First-principles data

- tetragonal (P42/nmc) HfO2 with Er on 6.25% of the cation sites and compensating vacancies on 1.56% of the O sites, clamped to the polar phase's (111) plane at -2% biaxial strain, in its own lowest orientation, one quasi-random Hf30Er2O63 cell: DFT (LDA) (remark: not checked against measurements; the tetragonal cell is distorted, and is tetragonal only on average) mean optical dielectric constant 5.13